First-principles data

At the HSE06@PBE level, tetragonal BaSrZr2O6 [P4/mmm] shows a calculated electronic band gap of 5.05 eV. According to LAK, TiTaVN3 [Imm2] has a calculated electronic band gap of 0.00 eV. In experiments on MgSiO3 (enstatite, Pbca), the band gap is 8.8 eV (300 K, normal-incidence specular reflectance). At the DFT (PBE) level, high-temperature clinoenstatite (MgSiO3) [C2/c] shows a calculated electronic band gap of 4.62 eV. According to HSE06@PBE, Mg3CdO4 [Pm-3m] (-1% biaxial strain in the (001) plane) has a calculated electronic band gap of 2.63 eV. At the DFT (PBE) level, monoclinic Cd3TeO6 shows a calculated electronic band gap of 0.72 eV. Experimentally, unstrained AuIn2 (Fm-3m) has a band gap of 0 eV (a metal, no gap). According to PBEsol+D3(BJ), blue gold (AuIn2) ((001)-plane biaxial strain: -0.5%) has a calculated electronic band gap of 0.00 eV. At the r2SCAN meta-GGA level, ScInCd2Al2O8 [Pm] (at 12 GPa) shows a calculated electronic band gap of 2.01 eV. At the PBE+D3(BJ) level, W2MoReS8 [P3m1] (-0.8% biaxial strain in the (11-20) plane) shows a calculated electronic band gap of 0.00 eV.